DFT results

- bulk AlN (P63mc) in which arsenic occupies 2.78% of the nitrogen positions (impurity density 1.3×10²¹ cm⁻³), periodic dopants in the neutral charge state, lattice vectors of the r2SCAN-relaxed undoped host: r2SCAN (remark: not checked against measurements) mean linear lattice strain if the cell were freed 0.812 %, lattice strain along c if the cell were freed 0.817 %, lattice strain perpendicular to c if the cell were freed 0.810 %, linear lattice strain per dopant density 6.09 Å³, calculated change in the band gap from the dopants' lattice strain alone -0.223 eV
- fluorine-assisted abstraction BH₃* + F* → BH₂* + HF* on Ru(0001) precovered with 11.8 F per nm², cell cross-section 1.02 nm^2: r2SCAN+rVV10//rev-vdW-DF2 (remark: the same calculation in rev-vdW-DF2 missed its lab check on clean surfaces' barriers; an adsorbed state may be short-lived; only an estimate, as no saddle converged) reverse activation barrier from the separately adsorbed products 2.00 eV